First-principles data

With r²SCAN+rVV10, we obtain for Pt<sub>2</sub>Si(101) on top of NiGe(101) an interface separation energy of 2.73 J/m², a shortest interfacial contact distance of 2.42 Å and a work function of Pt<sub>2</sub>Si minus that of NiGe of 0.15 eV.
With r²SCAN+rVV10, we obtain for PbO(100) on top of Na<sub>2</sub>Se(111) an interface separation energy of 0.23 J/m², a shortest interfacial contact distance of 3.16 Å and an interface dipole (ID) of 0.27 eV.
Calculations on Mg<sub>x</sub>Zn<sub>1−x</sub>O (x = 0.25)/ZnO, (10−10) orientation, at the in-plane lattice constant of ZnO with HSE06 + SOC (remark: this method failed a lab check: barrier for holes) yield a band offset VBM(Mg<sub>0.25</sub>Zn<sub>0.75</sub>O) − VBM(ZnO) of -0.232 eV.
With r²SCAN+rVV10, we obtain for CaF2 on Si(111) (remark: not checked against measurements) an out-of-plane static dielectric constant of the film of 6.85.
With r²SCAN+rVV10 with HSE06 band edges, we obtain for Y<sub>3</sub>TaO<sub>7</sub>(110) with a NbAu<sub>2</sub>(10-10) overlayer (remark: this method failed a lab check: a barrier's change between two metals on one substrate) an n-type Schottky barrier height of 0.78 eV and a p-type Schottky barrier height of 4.29 eV.
Calculations on Si(110) on top of Zn<sub>2</sub>V<sub>2</sub>O<sub>7</sub>(021) with r²SCAN+rVV10 yield an interface separation energy of 1.96 J/m², a shortest interfacial contact distance of 1.68 Å and an interface dipole (ID) of -0.80 eV.
Calculations on CoSn on amorphous ZrO2 with r²SCAN with HSE06 band edges (remark: a learned potential made the glass; doubtful) yield a p-type Schottky barrier height of 3.608 eV.
With HSE06 + SOC, we obtain for Hg<sub>0.3125</sub>Zn<sub>0.6875</sub>Se<sub>0.5625</sub>Te<sub>0.4375</sub>/Zn<sub>0.9375</sub>Mg<sub>0.0625</sub>Se<sub>0.0625</sub>Te<sub>0.9375</sub>, (001) orientation, at the in-plane lattice constant of InP a band offset CBM(Zn<sub>0.9375</sub>Mg<sub>0.0625</sub>Se<sub>0.0625</sub>Te<sub>0.9375</sub>) − CBM(Hg<sub>0.3125</sub>Zn<sub>0.6875</sub>Se<sub>0.5625</sub>Te<sub>0.4375</sub>) of 1.115 eV, a band offset VBM(Hg<sub>0.3125</sub>Zn<sub>0.6875</sub>Se<sub>0.5625</sub>Te<sub>0.4375</sub>) − VBM(Zn<sub>0.9375</sub>Mg<sub>0.0625</sub>Se<sub>0.0625</sub>Te<sub>0.9375</sub>) of -0.145 eV, a calculated band gap of Hg<sub>0.3125</sub>Zn<sub>0.6875</sub>Se<sub>0.5625</sub>Te<sub>0.4375</sub> of 0.983 eV and a calculated band gap of Zn<sub>0.9375</sub>Mg<sub>0.0625</sub>Se<sub>0.0625</sub>Te<sub>0.9375</sub> of 1.953 eV.
Calculations on Mo<sub>x</sub>W<sub>1−x</sub>Se<sub>2</sub> (x = 0.5)/HfSe<sub>2</sub> bilayer with HSE06 with r²SCAN's spin-orbit shift yield a calculated band gap of HfSe<sub>2</sub> of 1.132 eV and a calculated band gap of Mo<sub>0.5</sub>W<sub>0.5</sub>Se<sub>2</sub> of 1.759 eV.
With r²SCAN+rVV10, we obtain for AlB<sub>2</sub>(10-11) on top of AgLaOS(102) a shortest interfacial contact distance of 1.55 Å and an interface dipole (ID) of 1.32 eV.
With r²SCAN with hybrid band edges, we obtain for a-Al<sub>2</sub>Ti<sub>2</sub>O<sub>7</sub> on a GaN substrate (remark: a learned potential made the glass) a valence band discontinuity (hole barrier) of 1.243 eV.
Calculations on Rh(110) on top of AuSn(0001) with r²SCAN+rVV10 yield an interface separation energy of 3.54 J/m², a shortest interfacial contact distance of 2.54 Å and a work function of Rh minus that of AuSn of 0.19 eV.
With r²SCAN+rVV10, we obtain for RuAl(110)/layered boron nitride-structured BN(0001) (remark: this method failed its lab check) a work of interfacial separation per unit area of 0.56 J/m², a W<sub>adh</sub> (upper limit 2 × metal surface energy) of 0.56 J/m² and a Young's contact angle of 142 degrees.
With r²SCAN with HSE06 band edges, we obtain for the HfPd<sub>3</sub>/ZnO(000-1) contact (remark: this method failed its lab check) an n-type Schottky barrier height of 1.23 eV and a p-type Schottky barrier height of 1.26 eV.
With r²SCAN+rVV10, we obtain for Sn(100)/Zr-terminated CaZrO<sub>3</sub>(010) an equilibrium interface separation d<sub>eq</sub> of 2.34 Å.
With HSE06 + SOC, we obtain for In<sub>x</sub>Al<sub>1−x</sub>N (x = 0.375)/In<sub>x</sub>Al<sub>1−x</sub>N (x = 0.25), (0001) orientation, at the in-plane lattice constant of ZnO a band offset CBM(In<sub>0.25</sub>Al<sub>0.75</sub>N) − CBM(In<sub>0.375</sub>Al<sub>0.625</sub>N) of 0.481 eV, a calculated band gap of In<sub>0.375</sub>Al<sub>0.625</sub>N of 2.837 eV and a calculated band gap of In<sub>0.25</sub>Al<sub>0.75</sub>N of 3.556 eV.